## wurtzite GaN, boron-on-gallium substitution adjacent to a nitrogen self-interstitial (B_Ga–N_i), charge -1, Cs symmetry, local vibrational mode: the highest of 10, shared by the defect's N and B
RPBE at r2SCAN's lattice results
harmonic wavenumber: 1228 cm-1